DFT results

r²SCAN gives SnP4O11 in Cmce an electron effective mass along a of 0.61 m0, an electron effective mass along [001] of 0.81 m0 and an electron effective mass me* along the b direction of 1.4 m0.
r2SCAN+rVV10 gives PS2F in Pnna an electron effective mass along a of 0.54 m0, an electron effective mass me* along the b direction of 1.8 m0 and an electron effective mass along [001] of 3.1 m0.
r2SCAN+rVV10 predicts that C8H10Br2N6O2Zn in P-1 has a me* at 2° from b of 4.8 m0 and an electron effective mass along a direction 9° from [100] of 18 m0.
r2SCAN+rVV10 gives HgCuNa2Cl6 in P1 a me* at 13° from b of 7.8 m0 and an electron m* at 19° relative to [01−1] of 37 m0.
r²SCAN predicts that calcium metasilicate in C2/m has an electron effective mass along a direction 13° from [100] of 0.46 m0, an electron effective mass me* along the b direction of 0.52 m0 and a me* at 13° from the ab-plane normal of 0.53 m0.
r2SCAN+rVV10 gives C5H10Ag2N4S2 in P2/c an electron m* at 28° relative to [101] of 1.3 m0, an electron m* at 17° relative to [10−1] of 1.9 m0 and an electron effective mass me* along the b direction of 4.0 m0.
r2SCAN+rVV10 gives Cs3KPo2 in P-4m2 a me* (∥ ab) of 0.30 m0 and an electron effective mass along [001] of 0.31 m0.
r2SCAN+rVV10 gives C2H4Ba2F2O6S2 in P21/c an electron effective mass me* along the b direction of 0.80 m0, a me* (⊥ ab) of 1.2 m0 and an electron effective mass along a of 1.4 m0.